* SnAg$_3$(10$\bar{1}$0) (P6$_3$/mmc), 10.3-Å-thick slab: rev-vdW-DF2 (remark: doubtful) density of states within about 0.2 eV of the Fermi level 0.403 states/eV per atom
* VCoSi (R-3m): GAM (remark: doubtful: the gap is so narrow that the bands may be crossed or inverted) calculated smallest direct gap 0.149 eV